According to HSE06-D3(BJ)//r2SCAN+rVV10 with a ωB97M-V cluster correction, the etch step (*Ge)2(*GeH)GeH + H2O(g) + H2O(g) → (*Ge)2(*GeH)Ge(OH) + H2(g) + H2O(g) (H2O replacing H, with a second H2O as the proton's relay) on H/Ge(100)-(2×1) with H-Ge-Ge-H dimers (1.28 nm² surface cell) (remark: not checked against measurements) has an energy change on co-adsorbing the two unreacted molecules (negative means bound) of -0.62 eV, an E_rxn (non-interacting products minus non-interacting reactants) of 0.08 eV, an adsorbed product complex energy with respect to the isolated reactants of -0.47 eV and a product desorption energy (total for both gas molecules) of 0.55 eV. At the G₀W₀@r2SCAN + r2SCAN relaxation energies level, interstitial Ni in 4H-SiC (space group P63mc) (remark: a lower state may be missing; less sure for a partly filled d or f shell; the host's gap may be too narrow; not converged with the cell's size; not checked against measurements) shows a (0/1+) charge transition level above the VBM of 0.65 eV. According to B3LYP-D4/C-PCM, the first transition state in the aqueous cleavage of the Si-O bond of Si(OSi(OH)3)F2-OSi(OH)3 (a cluster model of SiO2) by HF (3 further explicit waters, etchant at 1 mol/L, associative path; at this point: Si-F forms and H transfer) has a Si(central)–O(leaving) bond length of 1.617 Å, a magnitude of the unstable-mode frequency of 246 cm⁻¹, a forming Si–F bond distance of 2.262 Å and an entering group–reaction centre–leaving group angle of 82 °. According to ωB97M-V//ωB97X-D3(BJ), gaseous GaMe(iPr) (name: isopropyl(methyl)gallium) has a cation relaxation energy (E_relaxed − E_neutral geometry) of -1.05 eV and an energy change of the anion on relaxation from the neutral geometry of -0.36 eV. According to HSE06 on r2SCAN+rVV10 geometries, ilmenite CdTiO₃ (SG R-3, σij = 0) (remark: not checked against measurements; the ilmenite-type cell's phonons weren't tested) has a theoretical E_gap of 4.8 eV. According to DFT-HSE06, interstitial O in alpha-Al2O3 (space group R-3c) (in its lowest form at each charge) (remark: not checked against measurements) has a V_rel (q = +1, EF = VBM) of 10.0 Å^3 and a relaxation volume at charge +1, Fermi level at the bottom of the conduction band of 18.2 Å^3. At the BEEF-vdW on rev-vdW-DF2 geometries level, an ordered monolayer of the carboxylic acid C9H18O2 (R-COOH → RCOO* + H*, R = octyl, H* on a surface anion) on WO₃(001) (monoclinic, clean surface) (remark: not checked against measurements; a small difference, which magnifies errors; at one density or more, protons moved, so the layer isn't quite the equation's product) shows an incremental reaction energy per added molecule (1.84 → 3.69 nm⁻², negative if exothermic) of -1.4 eV. According to B2GP-PLYP-D3(BJ)//ωB97X-D3(BJ), the gas-phase dissociation BCl(OH) → BCl + OH (remark: not checked against measurements) has a dissociation energy at 0 K of 4.70 eV.